Task: estimate the GFN1-xTB (tight binding) result for hexagonal SiGe (P-6m2, hexagonal) ([11-20] axis strained by +1.6%, remaining dimensions unchanged).
Answer: softest optical mode frequency at q = 0 (negative if unstable) 48.14 cm^-1

Q: What does WC give for ZrSeTe (P-6m2) (remark: doubtful)?
A: The density of states within about 0.2 eV of the Fermi energy is 0.426 states/eV per atom.